Simulation summary

Q: What does SevenNet-l3i5+D3(BJ) (machine-learned potential) give for AcCuF6 (R-3m) (remark: not the ground state)?
A: The bulk modulus B0 is 111 GPa.

Task: estimate the DFT-HSE06 result for Be5Hg3S7Se (P3m1) (under biaxial strain of +1.6% in the (10-10) plane).
Answer: volume 18.9 Å³/atom

Task: estimate the DFT (LDA) result for C10H10Br2N2 (P-1).
Answer: orientationally averaged effective hole mass (harmonic average) 3.852 m0

Q: What does SevenNet-l3i5 (machine-learned potential) give for GaSb2Se (R3m)?
A: The formation energy from the elements is -0.15 eV atom⁻¹.

Task: estimate the r²SCAN+D3(BJ) result for Nb3S8Ti (P-3m1).
Answer: DOS near EF (about ±0.4 eV) 0.494 states/eV per atom

Task: estimate the DFT-r2SCAN result for Cd7HgSe7Te (P3m1).
Answer: calculated Eg 0.20 eV

Q: What does DFT-r2SCAN give for CNNbTa (R-3m)?
A: The volume is 11.1 Å³/atom.

Q: What does SevenNet-0 (machine-learned potential) give for B2CaSe6Y (R-3)?
A: The C44 is 12.38 GPa, the Poisson's ratio (Voigt–Reuss–Hill average) is 0.376, the longitudinal sound velocity vl (polycrystalline) is 3.584 km/s, the aggregate shear-wave velocity VS is 1.598 km/s and the Debye temperature derived from elastic moduli is 179.1 K.

Task: estimate the r²SCAN-L result for LaMgPd2 (R-3m).
Answer: R(589 nm) 45.85 %, refractive index at 589 nm 2.195, optical constant k at λ = 589 nm 2.451, refractive index at 193 nm 0.948 and optical constant k at λ = 193 nm 1.628

Q: What does MACE-MPA-0 (machine-learned potential) give for CdMn2SSe2 (Imm2) (remark: not the ground state)?
A: The volume is 26.4 Å³/atom.

Q: What does DFT-HSE06 give for FeMn2Pb3 (Cmmm) (in the unit cell of Mn2FeSn3)?
A: The net magnetic moment μ is 1.73 μB per atom.

Task: estimate the vdW-DF-cx result for CoIr2PtSi4 (Pm) (remark: doubtful: it includes the strain energy of another functional's geometry).
Answer: formation energy from the elements -0.67 eV atom⁻¹

Task: estimate the HISS result for Hg2Se3Zn (P-3m1).
Answer: calculated Eg 0.00 eV

Q: What does DFT-HSE06 give for AsCaLi (P-6m2)?
A: The formation energy from the elements is -1.03 eV atom⁻¹.

Task: estimate the SevenNet-0 (machine-learned potential) result for F2O (Fm-3m) (remark: doubtful: it includes the strain energy of another functional's geometry).
Answer: formation energy from the elements 1.10 eV atom⁻¹

Q: What does r²SCAN+D3(BJ) give for GaLiSe2 (Ibam)?
A: The electron effective mass m* is 0.42 m0.

Q: What does SG4 give for S4Se6Sn3Zr2 (P3m1) (remark: doubtful: the gap is so narrow that the bands may be inverted)?
A: The orientationally averaged effective hole mass (harmonic average) is 0.257 m0.

Task: estimate the HSE06@PBE result for Mg2Zn2SiGeO8 (Cm) (at 16 GPa).
Answer: calculated minimum direct band gap 4.207 eV

Task: estimate the DFT-PBEsol result for TaMo2 (Fd-3m).
Answer: formation energy from the elements 0.05 eV atom⁻¹

Task: estimate the DFT-PBEsol result for CdO2S12Si4Sr4Zn (P-4).
Answer: frequency of the lowest Γ-point optical mode (negative values denote imaginary frequencies) 41.55 1/cm, orientationally averaged electronic relative permittivity εr,∞ 4.661, direction-averaged n(0) 2.159 and optical birefringence (extraordinary minus ordinary) 0.074

Q: What does HSE06+D3 give for C2H10BN (P21/c) (at a pressure of 1.5 GPa)?
A: The calculated Eg is 7.99 eV.

Task: estimate the DFT-r2SCAN result for Bi2FeO6Ru (R-3m).
Answer: volume 12.9 Å³/atom

Q: What does DFT-PBEsol give for In4Al3N2P5 (R3m)?
A: The formation energy from the elements is -0.23 eV atom⁻¹.

Q: What does DFT-r2SCAN give for IrMo4Ti5 (P4/mmm)?
A: The volume is 15.5 Å³/atom.